Ru(0001) (clean surface), reaction C7H18NSi* → CH2* + C6H16NSi* at a full inhibitor layer of (diethylamino)trimethylsilane (bound by SiMe3(NEt2) → SiC7H18N* + ½ H2; 1.9 per nm²), 1.57 nm² supercell | RPBE//r²SCAN+rVV10 (remark: r2SCAN+rVV10 missed its lab check on layers' densities and losses; the products may lie far above their lowest places) | ΔE<sub>rxn</sub> (adsorbed products): 0.37 eV